DFT-r2SCAN run on cadmium diphosphide in Pna2_1 finished: high-frequency dielectric constant ε∞ (r2SCAN) = 8.76; vs expt.: CdP2 (tetragonal): electronic permittivity 8.1 (single crystal, in the basal plane, 300 K, infrared reflectivity oscillator fit)
DFT-r2SCAN run on CaGe7P10 in P1 finished: high-frequency dielectric constant ε∞ (r2SCAN) = 11.75
DFT-r2SCAN run on MoZrO5 in C2/c finished: high-frequency dielectric constant ε∞ (r2SCAN) = 3.56
DFT-r2SCAN run on ordered CaSnAs1.5P0.5 in C2 finished: high-frequency dielectric constant ε∞ (r2SCAN) = 9.32
DFT-r2SCAN run on dolomite-type SrSnB2O6 finished: high-frequency dielectric constant ε∞ (r2SCAN) = 3.01
DFT-r2SCAN run on CuAg3S2 in I4_1/a finished: high-frequency dielectric constant ε∞ (r2SCAN) = 8.74
DFT-r2SCAN run on AlGaCaSe4 in Ama2 finished: high-frequency dielectric constant ε∞ (r2SCAN) = 5.82
DFT-r2SCAN run on La2Pt2O7 in Fd-3m finished: high-frequency dielectric constant ε∞ (r2SCAN) = 6.94
DFT-r2SCAN run on SnCs2As2Se9 in P2_1 finished: high-frequency dielectric constant ε∞ (r2SCAN) = 6.24
DFT-r2SCAN run on Al8In3TlP12 in P1 finished: high-frequency dielectric constant ε∞ (r2SCAN) = 8.34
DFT-r2SCAN run on AlTaO4 in Pbcn finished: high-frequency dielectric constant ε∞ (r2SCAN) = 4.50
DFT-r2SCAN run on IrRbS2 in R-3m finished: high-frequency dielectric constant ε∞ (r2SCAN) = 7.88
DFT-r2SCAN run on ordered Sr0.5Ca0.5S in P4/mmm finished: high-frequency dielectric constant ε∞ (r2SCAN) = 4.43
DFT-r2SCAN run on Sn3CaO4 in P-62c finished: high-frequency dielectric constant ε∞ (r2SCAN) = 6.19
DFT-r2SCAN run on B15AsSe16 in Cm finished: high-frequency dielectric constant ε∞ (r2SCAN) = 7.52